DFT results

gallium antimonide-I(110), 8.6 Å thick film; DFT (PBE) (remark: doubtful: it includes the strain energy of another functional's geometry); surface energy: 0.5 J/m^2
hexagonal Cr$_2$SbTe(11$\bar{2}$0) (P$\bar{6}$m2, hexagonal), 4.0 Å thick film; DFT (LDA) (remark: doubtful: it includes the strain energy of another functional's geometry); surface energy: 0.8 J/m^2